Simulation summary

Compound & Case & Method & Remark & Result \\
\hline
α-cristobalite SiO$_2$(101) with a single-silanol density of 4.9 × 10^14 cm⁻² & etch step (*NH)2(*O)SiF + HF(g) + H2O(g) → (*NH)(*O)SiF2···*NH2 + H2O(g) (HF adding across the Si-N back bond, with H2O as the proton's relay; NH in place of two of the site's O neighbours), 1.63 nm² surface cell & RPBE//r2SCAN+rVV10 & r2SCAN+rVV10 missed its lab check on barriers; a better way to the gas may need less & E$_a$,overall (largest rise from any state to a later one, incl. desorption) 1.02 eV \\
F-terminated Si(100)-(2×1) (one F per dimer atom) & etch step (*Si)2(*SiF)Si• + Br2(g) → (*Si)2(*SiF)SiBr + Br(g) (the dangling bond taking Br from Br2), 1.18 nm² surface cell & HSE06-D3(BJ)//r2SCAN+rVV10 & this method missed its lab check on barriers; no saddle was found; other bonds change too; semilocal DFT tends to lower or remove radicals' barriers & effective activation energy E$_a$,eff (largest rise from any state to any subsequent state, desorption included) 1.73 eV \\
C penetration into Rh(111) & 1.8 × 10¹⁴ C atoms/cm², from the preferred adsorption site to the preferred site up to 2.15 Å below the surface & r2SCAN+rVV10 on rescaled rev-vdW-DF2 geometries & the slab may have a lower magnetic state & overall energy barrier without zero-point correction 1.13 eV \\
hydroxylated monoclinic HfO$_2$($\bar{1}$11) with 2.3 terminal OH, 2.3 bridging OH and 2.3 H$_2$O per nm² & etch step *Hf + *OH + HBr(g) → *Hf-Br + H2O(g) (HBr turning OH into H2O), 1.31 nm² surface cell & RPBE//r2SCAN+rVV10 & not checked against measurements; no saddle was found & E$_a$,overall (largest rise from any state to a later one, incl. desorption) 0.36 eV \\